DFT results

Co2Rh4GaAl (P4/mmm)
functional: r2SCAN
Ga 4p orbital occupancy per atom: 2.3
DOS-weighted average of E − E_F over occupied Ga 4p states: -3.94 eV
Al 3p orbital occupancy per atom: 2.2
DOS-weighted average of E − E_F over occupied Al 3p states: -3.99 eV

K2EuSi4O10 (P-1)
functional: r2SCAN
Si 3p orbital occupancy per atom: 0.8
occupied Si 3p band center relative to the valence band maximum: -9.05 eV
O 2p orbital occupancy per atom: 4.8
occupied O 2p band center relative to the valence band maximum: -7.12 eV

RhSb2O6 (P42/mnm)
functional: r2SCAN
O 2p orbital occupancy per atom: 4.9
DOS-weighted average of E − E_F over occupied O 2p states: -5.84 eV

RbPu3F10 (rubidium plutonium fluoride) (#12)
functional: r²SCAN+U
F 2p orbital occupancy per atom: 5.5
occupied F 2p band center relative to the valence band maximum: -5.57 eV

Tl3ThNp2Te6 (C2/m)
functional: r²SCAN+rVV10
Tl 6s orbital occupancy per atom: 1.9
DOS-weighted average of E − E_F over occupied Tl 6s states: -6.24 eV
Tl 6p orbital occupancy per atom: 1.0
Th 6d orbital occupancy per atom: 2.5
Th 5f orbital occupancy per atom: 0.6
DOS-weighted average of E − E_F over occupied Th 5f states: -2.63 eV

Pb2Nb2O3(SeO3)4 (C2/c)
functional: r2SCAN
Pb 6s orbital occupancy per atom: 1.9
occupied Pb 6s band center relative to the valence band maximum: -5.03 eV
Pb 6p orbital occupancy per atom: 0.9
occupied Pb 6p band center relative to the valence band maximum: -3.25 eV
Nb 4d orbital occupancy per atom: 2.5
occupied Nb 4d band center relative to the valence band maximum: -3.96 eV

Y3Ag2Ga4 intermetallic (#12)
functional: r2SCAN
Ga 4p orbital occupancy per atom: 2.4
DOS-weighted average of E − E_F over occupied Ga 4p states: -2.70 eV

TlPaNpO6 (thallium protactinium neptunium oxide) (#74)
functional: r2SCAN
Pa 5f orbital occupancy per atom: 1.5
occupied Pa 5f band center relative to the valence band maximum: -2.14 eV
Np 6d orbital occupancy per atom: 1.6
occupied Np 6d band center relative to the valence band maximum: -3.52 eV
Np 5f orbital occupancy per atom: 3.6
occupied Np 5f band center relative to the valence band maximum: -1.61 eV

C8H6ClNO4 (#2)
functional: r²SCAN+rVV10
N 2p orbital occupancy per atom: 1.9
occupied N 2p band center relative to the valence band maximum: -7.27 eV
Cl 3p orbital occupancy per atom: 5.0
occupied Cl 3p band center relative to the valence band maximum: -2.54 eV

pyrochlore La2Ir2O7
functional: r2SCAN
O 2p orbital occupancy per atom: 4.8
DOS-weighted average of E − E_F over occupied O 2p states: -4.38 eV

SrLaRh2O6 (strontium lanthanum rhodium oxide) (#31)
functional: r2SCAN
O 2p orbital occupancy per atom: 4.9
DOS-weighted average of E − E_F over occupied O 2p states: -3.61 eV

HgCdTe2 (Cm)
functional: r²SCAN+rVV10
Te 5p orbital occupancy per atom: 5.0
occupied Te 5p band center relative to the valence band maximum: -2.23 eV

Sr2NF (#141)
functional: r2SCAN
N 2p orbital occupancy per atom: 4.9
occupied N 2p band center relative to the valence band maximum: -0.81 eV
F 2p orbital occupancy per atom: 5.8
occupied F 2p band center relative to the valence band maximum: -6.67 eV

Fe3Ni12Al (P4/mmm)
functional: r2SCAN
Fe 3d orbital occupancy per atom: 6.6
DOS-weighted average of E − E_F over occupied Fe 3d states: -3.79 eV
Ni 3d orbital occupancy per atom: 8.8
DOS-weighted average of E − E_F over occupied Ni 3d states: -2.41 eV
Al 3p orbital occupancy per atom: 2.5
DOS-weighted average of E − E_F over occupied Al 3p states: -4.40 eV

Rb2MnSnTe4 (rubidium manganese tin telluride) (#70)
functional: r²SCAN+rVV10
Sn 5p orbital occupancy per atom: 2.4
Te 5s orbital occupancy per atom: 1.8
occupied Te 5s band center relative to the valence band maximum: -10.37 eV
Te 5p orbital occupancy per atom: 4.7
occupied Te 5p band center relative to the valence band maximum: -1.75 eV

PdBiSb (palladium bismuth antimonide) (#129)
functional: r²SCAN+rVV10
Sb 5s orbital occupancy per atom: 1.8
DOS-weighted average of E − E_F over occupied Sb 5s states: -9.29 eV
Sb 5p orbital occupancy per atom: 3.2
DOS-weighted average of E − E_F over occupied Sb 5p states: -3.55 eV